The tungsten-lutetium pair (W_Hf–Lu_Hf) in monoclinic HfO2 (most stable configuration of each charge state) was studied in DD-r2SCAN (remark: not checked against measurements), where its relaxation volume in charge state +1 with the Fermi level at the valence band maximum equals -1.7 Å^3, its relaxation volume (charge state +1, electron reservoir at the CBM) equals -0.4 Å^3, its gradient of formation energy against tensile biaxial strain, (001) plane, charge +1, p-type limit (E_F at VBM) equals 32 meV/% and its formation energy change per unit tensile strain under [100] uniaxial stress, q = +1, E_F at the valence band maximum equals 41 meV/%.